Computed values

formula	symmetry	case	theory	result
monoclinic RuCo$_{2}$La$_{6}$	C2/m, monoclinic	99Ru Mössbauer spectrum	r2SCAN	Ru isomer shift δ (vs. Ru metal) 0.41 mm/s; electric quadrupole interaction parameter eQV_zz for ruthenium -0.36 mm/s; electric field gradient V$_{zz}$ at Ru -4.60 ×10²¹ V/m²; EFG asymmetry parameter η at the Ru site 0.28
monoclinic Sn$_{2}$RuCa$_{2}$	C2/m, monoclinic	99Ru Mössbauer spectrum	r2SCAN	Ru isomer shift δ (vs. Ru metal) -0.54 mm/s; electric quadrupole interaction parameter eQV_zz for ruthenium -0.35 mm/s; electric field gradient V$_{zz}$ at Ru -4.56 ×10²¹ V/m²; EFG asymmetry parameter η at the Ru site 0.09
Ru2O2F3	C2/c	99Ru Mössbauer spectrum	r2SCAN	Ru isomer shift δ (vs. Ru metal) -0.49 mm/s; electric quadrupole interaction parameter eQV_zz for ruthenium -1.08 mm/s; electric field gradient V$_{zz}$ at Ru -14.0 ×10²¹ V/m²; EFG asymmetry parameter η at the Ru site 0.25
tetragonal RuAlCa$_{2}$O$_{6}$	P4/mmm, tetragonal	99Ru Mössbauer spectrum	r2SCAN	Ru isomer shift δ (vs. Ru metal) 0.10 mm/s; electric quadrupole interaction parameter eQV_zz for ruthenium 0.49 mm/s; electric field gradient V$_{zz}$ at Ru 6.35 ×10²¹ V/m²; EFG asymmetry parameter η at the Ru site 0.00
6H-Ru$_{2}$InBa$_{3}$O$_{9}$	-	99Ru Mössbauer spectrum	r2SCAN	Ru isomer shift δ (vs. Ru metal) -0.11 mm/s; electric quadrupole interaction parameter eQV_zz for ruthenium -0.71 mm/s; electric field gradient V$_{zz}$ at Ru -9.15 ×10²¹ V/m²; EFG asymmetry parameter η at the Ru site 0.00
Ti6RuSn2	P-62m	99Ru Mössbauer spectrum	r2SCAN	Ru isomer shift δ (vs. Ru metal) 0.30 mm/s; electric quadrupole interaction parameter eQV_zz for ruthenium 1.11 mm/s; electric field gradient V$_{zz}$ at Ru 14.4 ×10²¹ V/m²; EFG asymmetry parameter η at the Ru site 0.00
tetragonal RuMgGe	P4/nmm, tetragonal	99Ru Mössbauer spectrum	r2SCAN	Ru isomer shift δ (vs. Ru metal) -0.44 mm/s; electric quadrupole interaction parameter eQV_zz for ruthenium 0.45 mm/s; electric field gradient V$_{zz}$ at Ru 5.80 ×10²¹ V/m²; EFG asymmetry parameter η at the Ru site 0.00
ZrRuIrGa	F-43m	99Ru Mössbauer spectrum	r2SCAN	Ru isomer shift δ (vs. Ru metal) -0.55 mm/s; electric quadrupole interaction parameter eQV_zz for ruthenium 0.00 mm/s
cubic AlRhRuV	F-43m, cubic	99Ru Mössbauer spectrum	r2SCAN	Ru isomer shift δ (vs. Ru metal) -0.24 mm/s; electric quadrupole interaction parameter eQV_zz for ruthenium 0.00 mm/s
orthorhombic In$_{4}$RuCa	Pmma, orthorhombic	99Ru Mössbauer spectrum	r2SCAN	Ru isomer shift δ (vs. Ru metal) -0.56 mm/s; electric quadrupole interaction parameter eQV_zz for ruthenium 0.33 mm/s; electric field gradient V$_{zz}$ at Ru 4.24 ×10²¹ V/m²; EFG asymmetry parameter η at the Ru site 0.20
MnRuPtZn	F-43m	99Ru Mössbauer spectrum	r2SCAN	Ru isomer shift δ (vs. Ru metal) -0.51 mm/s; electric quadrupole interaction parameter eQV_zz for ruthenium -0.04 mm/s; electric field gradient V$_{zz}$ at Ru -0.52 ×10²¹ V/m²; EFG asymmetry parameter η at the Ru site 0.00
monoclinic RuCoRbCl$_{6}$	C2, monoclinic	99Ru Mössbauer spectrum	r2SCAN+rVV10	Ru isomer shift δ (vs. Ru metal) -0.65 mm/s; electric quadrupole interaction parameter eQV_zz for ruthenium -1.49 mm/s; electric field gradient V$_{zz}$ at Ru -19.3 ×10²¹ V/m²; EFG asymmetry parameter η at the Ru site 0.32
cubic Al$_{2}$Ru$_{3}$La$_{5}$	I2$_{1}$3, cubic	99Ru Mössbauer spectrum	r2SCAN	Ru isomer shift δ (vs. Ru metal) 0.05 mm/s; electric quadrupole interaction parameter eQV_zz for ruthenium -1.24 mm/s; electric field gradient V$_{zz}$ at Ru -16.1 ×10²¹ V/m²; EFG asymmetry parameter η at the Ru site 0.78
tetragonal SnTaRu$_{2}$	I4/mmm, tetragonal	99Ru Mössbauer spectrum	r2SCAN	Ru isomer shift δ (vs. Ru metal) -0.48 mm/s; electric quadrupole interaction parameter eQV_zz for ruthenium -0.02 mm/s; electric field gradient V$_{zz}$ at Ru -0.32 ×10²¹ V/m²; EFG asymmetry parameter η at the Ru site 0.00
6H-Ru$_{2}$GdBa$_{3}$O$_{9}$	-	99Ru Mössbauer spectrum	r2SCAN	Ru isomer shift δ (vs. Ru metal) -0.07 mm/s; electric quadrupole interaction parameter eQV_zz for ruthenium -0.75 mm/s; electric field gradient V$_{zz}$ at Ru -9.73 ×10²¹ V/m²; EFG asymmetry parameter η at the Ru site 0.06
BaAgRu2O8	C2/m	99Ru Mössbauer spectrum	r2SCAN	Ru isomer shift δ (vs. Ru metal) 0.52 mm/s; electric quadrupole interaction parameter eQV_zz for ruthenium 0.11 mm/s; electric field gradient V$_{zz}$ at Ru 1.45 ×10²¹ V/m²; EFG asymmetry parameter η at the Ru site 0.98